Calculated properties

According to HSE06-D3(BJ)//r²SCAN+rVV10, the reaction MoOCl4 → MoOCl4* (with its Mo=O added across a bond of the surface's Si, which opens) on dehydrated surface of amorphous SiO2 bearing strained, exposed Si centers and 1.4 free OH groups per square nanometer (slab cell with a surface area of 1.45 nm²) (remark: r2SCAN+rVV10 missed its lab check on barriers; one patch of a glass that a learned potential made; the slab has a lower form) has an activation energy from the adsorbed state of 0.53 eV and a transition-state level, with the zero of energy at the separated reactants of -0.39 eV.
According to HSE06-D3(BJ)//r²SCAN+rVV10, the etch step (*Si)SiHCl2 + H2O(g) → *SiH + SiHCl2(OH)(g) (H2O breaking the last Si-Si back bond) on slab of Si(111) whose top-layer atoms are each capped with one H (1.15 nm² slab model) (remark: r2SCAN+rVV10 missed its lab check on barriers) has an activation barrier relative to the adsorbed reactants of 1.54 eV, a transition-state energy minus the sum of the isolated reactant energies of 1.35 eV, a backward activation energy E_a,b (adsorbed products as reference) of 2.06 eV and a maximum energy increase from any state to any later state along the reaction path, counting desorption of 1.54 eV.
At the ωB97M-V//r²SCAN+rVV10 level, the reaction O-H* + MoCp2H2 → O-MoH(C5H5)2* + H2 (MoCp2H2 = bis(cyclopentadienyl)dihydridomolybdenum) on monoclinic ZrO2(-111), hydroxylated (4.5 bridging OH per nm²) (slab cell with a surface area of 1.33 nm²) (remark: r2SCAN+rVV10 missed its lab check on barriers; includes a rearrangement of the surface) shows an activation energy from the adsorbed state of 2.21 eV.
According to r²SCAN+rVV10, the etch step *AsH + HBr(g) → Br (on 2 Ga) + *AsH-H (HBr splitting its H-Br bond) on GaAs(100)-(2×2), ending in As dimers with one H each (A = 1.28 nm² per surface cell) (remark: not checked against measurements) has an activation barrier relative to the adsorbed state of 0.73 eV, a relative energy of the transition state, with the separated reactants as zero of 0.37 eV, a reverse activation energy of 1.23 eV and a maximum energy climb along the reaction path, from any state to a later one of 0.73 eV.
At the RPBE//r²SCAN+rVV10 level, the reaction CH3S* → CH3* + S* at a full inhibitor layer of methanethiol (bound by MeSH → CH3S* + ½ H2; 8.1 per nm²) on pristine W(110) (slab cell with a surface area of 1.48 nm²) (remark: r2SCAN+rVV10 missed its lab check on layers' densities and losses; a higher saddle may lie on the way; other bonds change too) shows a reaction barrier of 1.03 eV.
At the RPBE//r²SCAN+rVV10 level, the etch step CF4(g) → CF3 (on 1 Ru) + F (on 3 Ru) (CF4 breaking its C-F bond) on pristine Ru(0001) surface (A = 1.01 nm² per surface cell) (remark: not checked against measurements) shows an activation barrier relative to the adsorbed state of 1.69 eV, a relative energy of the transition state, with the separated reactants as zero of 1.88 eV, a reverse activation energy of 1.71 eV and a maximum energy climb along the reaction path, from any state to a later one of 1.88 eV.
According to HSE06-D3(BJ)//r²SCAN+rVV10, the ligand transfer F* + Hacac → acac* + HF, which hands acac to a top Al atom (originally bonded to 4 F and 2 O) on amorphous AlOF (A = 1.39 nm² per surface cell) (remark: r2SCAN+rVV10 missed its lab check on barriers; a higher saddle may lie on the way; a lower path may exist; one site of one small amorphous model; the barrier may be largely the molecule's release from another site; the starting site has a lower form) has an activation barrier relative to the adsorbed state of 2.07 eV and a relative energy of the transition state, with the separated reactants as zero of 0.75 eV.
At the rev-vdW-DF2//r²SCAN+rVV10 level, the reaction SiH3CH3(g) → SiH2CH3* + H* (dissociative adsorption; SiH2CH3 goes to the C atom and H to the Si atom) at an atom of a step's edge and a top atom bonded to it (bare Si and bare C) on H-precovered 4H-SiC(000-1) surface with bilayer steps, bare only where the reaction needs open sites (lateral cell area of 2.62 nm²) (remark: r2SCAN+rVV10 missed its lab check on barriers) shows an activation barrier relative to the adsorbed state of 0.26 eV, a ΔE‡ measured from the infinitely separated reactants of -0.20 eV, a reverse activation energy of 2.80 eV and an overall barrier height, largest energy difference between any state and a later, higher one of 0.26 eV.